LDA+U predicts that MnUBa2S6 in Fm-3m, No. 225 (ε_[110] = +0.5%, uniaxial) has a net moment of 0.50 μB per atom.
r2SCAN+D3(BJ)+SOC predicts that Sr4SiGe3 in Cm, No. 8 has a calculated band gap of 0.00 eV.
rev-vdW-DF2 gives Pt2SnO6 in C2/m, No. 12 an energy of formation of -0.96 eV per atom.
MACE-MPA-0 (machine-learned potential) gives LaPtAl in C2/m a shear modulus (Hill average) of 26.52 GPa, a Young's modulus (Hill average) of 70.65 GPa, a Poisson's ratio (Hill average) of 0.332, a longitudinal speed of sound in a polycrystal of 3.538 km/s, a transverse speed of sound in a polycrystal of 1.774 km/s and an elastic Debye temperature of 206.2 K.
HSE predicts that tetragonal scheelite VBiO4 (ε_[001] = -3%, uniaxial) has a mean transverse strain of 0.939 %.
LAK predicts that Ir3Ga in Fm-3m has a net moment of 0.73 μB per atom.
r²SCAN gives MoW4TaN6 in P-6m2, No. 187 (under biaxial strain of +3% in the (11-20) plane, other dimensions fixed) a mean distance to the nearest neighbour of 2.185 Å, a shortest distance from Ta to its first shell of neighbours of 2.259 Å and a longest distance from Ta to its first shell of neighbours of 2.281 Å.
MACE-MPA-0 (machine-learned potential) gives Hg2CsP in I41/amd, No. 141 (remark: doubtful: it relaxed to a cell whose proportions differ from the given one's by over 8%; without LO-TO splitting) a top optical phonon of 207 cm⁻¹.
Measurements on SiSe2 (phase not stated) find a band gap of 2.4 eV. DSH predicts that SiSe2 in Ibam, No. 72 has a calculated band gap of 3.60 eV.
When unstrained TaNaO3 (perovskite, Pnma) is measured, the band gap is 4.0 eV (approximate). PBEsol+SOC predicts that TaNaO3 in Pm-3m, No. 221 (in the unit cell of NaUO3) has a calculated smallest direct gap of 2.213 eV.
WC predicts that W5Ta4Ti in P4/mmm, No. 123 has a density of states within about 0.2 eV of the Fermi level of 0.922 states/eV per atom.
HSE predicts that NbTi2Se3Te3 in P3m1, No. 156 has a calculated band gap of 0.00 eV.
r²SCAN predicts that InCuPdZr in F-43m, No. 216 has an elastic constant C44 of 71.86 GPa, a Poisson's ratio (Hill average) of 0.360, a longitudinal speed of sound in a polycrystal of 4.676 km/s, a transverse speed of sound in a polycrystal of 2.186 km/s and an elastic Debye temperature of 284.1 K.
r²SCAN predicts that PbNbTiHf in P4mm, No. 99 has an energy of formation of -0.13 eV per atom.
r2SCAN+rVV10 gives PtTi2Se2Te4 in P-6m2 an energy of formation of -0.46 eV per atom.
optB88-vdW gives CrMo2WC4 in Cm, No. 8 a calculated band gap of 0.00 eV.